Simulation summary

transition-state theory on HSE06-D3(BJ)//r²SCAN+rVV10 with a ωB97M-V cluster correction gives the reaction O-SiMeCl2* + NH3 → O-SiMeCl(NH2)* + HCl (co-reactant's ligand exchange; following O-H* + SiMeCl3 → O-SiMeCl2* + HCl; the grafted Si is bonded to one O of the surface) on α-cristobalite SiO2(101) with 4.9 single silanols per nm² (1.63 nm² cell) (remark: r2SCAN+rVV10 missed its lab check on barriers; the products lie above the transition state; this method's largest rise lies between other states) a log10 surface reaction rate constant (s⁻¹, from the adsorbed state, 300 °C) of 3.9 and a log10 surface reaction rate constant (s⁻¹, from the adsorbed state, 400 °C) of 4.8.